Calculated properties

## MgSe/In<sub>0.25</sub>Al<sub>0.75</sub>P<sub>0.5</sub>Sb<sub>0.5</sub> on InP(110)
HSE06 + spin-orbit coupling results
valence band discontinuity ΔE<sub>v</sub> (positive if higher in MgSe): -1.971 eV
calculated band gap of MgSe: 3.533 eV
calculated band gap of In<sub>0.25</sub>Al<sub>0.75</sub>P<sub>0.5</sub>Sb<sub>0.5</sub>: 1.459 eV

## ThCu<sub>2</sub>P<sub>2</sub>(0001) (P-3m1) on ZrO<sub>2</sub>(100) (P4<sub>2</sub>/nmc)
r2SCAN+rVV10 with HSE06 band edges results
valence band discontinuity ΔE<sub>v</sub> (positive if higher in ThCu<sub>2</sub>P<sub>2</sub>): 3.09 eV
conduction band discontinuity ΔE<sub>c</sub> (positive if higher in ThCu<sub>2</sub>P<sub>2</sub>): -2.25 eV